First-principles data

PBE predicts that scandium tantalate (ScTaO$_4$) in P2$_1$ has a density of 7.181 g/cm³, a mean distance to the nearest neighbour of 2.027 Å, a lattice constant a of 5.058 Å, a lattice constant b of 5.096 Å, a lattice constant c of 5.277 Å and a β of the conventional cell of 99.69 °.
PBE predicts that Be$_5$Pd in F$\bar{4}$3m (+1% biaxial strain in the (110) plane) has a density of 4.607 g/cm³, a mean distance to the nearest neighbour of 2.240 Å, a shortest distance from Be to its first shell of neighbours of 2.108 Å, a longest distance from Be to its first shell of neighbours of 2.619 Å and a strain normal to the (110) plane of -0.371 %. Experiment gives unstrained Be5Pd (phase not stated) a density of 4.67 g/cm³ (X-ray density).
PBE predicts that HfZrTaN$_3$ in P$\bar{3}$m1 has a density of 11.86 g/cm³, a mean distance to the nearest neighbour of 2.241 Å, a lattice constant a of 3.194 Å, a lattice constant c of 15.62 Å and a mean distance from the Ta site to its 6 nearest neighbours of 2.215 Å.
PBE gives SiZr2TiO8 in P-4m2 a density of 5.008 g/cm³, a mean distance to the nearest neighbour of 1.945 Å, a lattice constant a of 3.440 Å, a lattice constant c of 10.83 Å and a mean distance from the Si site to its 4 nearest neighbours of 1.878 Å.
PBEsol gives TiAg in P4/nmm a density of 7.892 g/cm³, a mean distance to the nearest neighbour of 2.750 Å, a lattice constant a of 3.228 Å, a lattice constant c of 6.290 Å and a mean distance from the Ag site to its 9 nearest neighbours of 2.814 Å. Measurements on TiAg (P4/nmm) find a = 4.11 Å (tP4).
PBE+D3(BJ) gives TiReS$_3$Se in P3m1 a density of 6.148 g/cm³, a mean distance to the nearest neighbour of 2.422 Å, a lattice constant a of 3.295 Å, a lattice constant c of 11.76 Å and a mean distance from the Ti site to its 6 nearest neighbours of 2.473 Å.
PBE gives Fe$_7$Co$_4$Pt$_3$ in P4/mmm a density of 11.39 g/cm³, a mean distance to the nearest neighbour of 2.536 Å, a lattice constant a of 2.783 Å, a lattice constant c of 22.80 Å and a mean distance from the Pt site to its 12 nearest neighbours of 2.724 Å.
PBE gives LaAu3SiAl in P2/m a density of 10.93 g/cm³, a mean distance to the nearest neighbour of 2.782 Å, a lattice constant a of 5.380 Å, a lattice constant b of 4.449 Å, a lattice constant c of 5.615 Å and a β of the conventional cell of 117.5 °.
r2SCAN gives Ag in Im-3m a density of 10.27 g/cm³, a mean distance to the nearest neighbour of 2.830 Å, a lattice constant a of 3.267 Å and a mean distance from the Ag site to its 8 nearest neighbours of 2.830 Å. When Ag (cubic, Fm-3m) is measured, the density is 10.49 g/cm³.
PBEsol predicts that LaLuF$_6$ in P2/m has a density of 5.701 g/cm³, a mean distance to the nearest neighbour of 2.261 Å, a lattice constant a of 4.462 Å, a lattice constant b of 4.014 Å, a lattice constant c of 6.959 Å and a β of the conventional cell of 90.39 °.
LDA predicts that potassium nitrate (KNO$_3$) in R32 has a density of 2.146 g/cm³, a mean distance to the nearest neighbour of 1.530 Å, a lattice constant a of 5.449 Å, a lattice constant c of 9.130 Å and a shortest distance from K to another atom of 2.637 Å. As measured, KNO3 (niter, orthorhombic, Pnma) has a density of 2.1 g/cm³.
PBEsol gives TaWMo$_2$P$_4$ in P$\bar{6}$m2 a density of 7.946 g/cm³, a mean distance to the nearest neighbour of 2.365 Å, a lattice constant a of 4.094 Å, a lattice constant c of 9.798 Å and a mean distance from the P site to its 5 nearest neighbours of 2.399 Å.
PBEsol gives Ga3AlAs4 in Cm (Cm order with 46% unlike pairs) a density of 4.835 g/cm³, a mean distance to the nearest neighbour of 2.458 Å, a lattice constant a of 13.21 Å, a lattice constant b of 8.021 Å, a lattice constant c of 9.586 Å and a β of the conventional cell of 133.6 °.
LDA predicts that rhombohedral perovskite LAO (at 9 GPa) has a density of 7.011 g/cm³, a mean distance to the nearest neighbour of 1.981 Å and a shortest distance from Al to another atom of 1.855 Å. Experimentally, LaAlO3 (perovskite, R-3c) at ambient pressure has a density of 6.532 g/cm³ (from unit-cell volume).
PBEsol predicts that KV$_2$O$_5$ in Pmmn has a density of 3.210 g/cm³, a mean distance to the nearest neighbour of 1.852 Å, a lattice constant a of 3.635 Å, a lattice constant b of 11.15 Å, a lattice constant c of 5.643 Å and a mean distance from the K site to its 8 nearest neighbours of 2.795 Å.
PBEsol gives Cr$_5$VC$_4$ in P$\bar{3}$m1 a density of 6.308 g/cm³, a mean distance to the nearest neighbour of 1.947 Å, a lattice constant a of 2.875 Å, a lattice constant c of 13.21 Å and a mean distance from the Cr site to its first shell of neighbours of 1.963 Å.